PBEsol ΔSCF on r²SCAN+rVV10 geometries predicts that a surface Rh atom (bonded to 9 Rh, and to O of the adsorbate; 0.1 Å above the adsorbate-free surface's top heavy atom; one of 2 alike) beside intact adsorbed acetone on bare Rh(111) (coverage 1.01 per nm²) has a Rh 3d5/2 binding energy (referenced to the Fermi level, calibrated to one measured line) of 306.97 eV and a Rh 3d5/2 chemical shift referenced to the substrate's own Rh 3d5/2 line of -0.24 eV.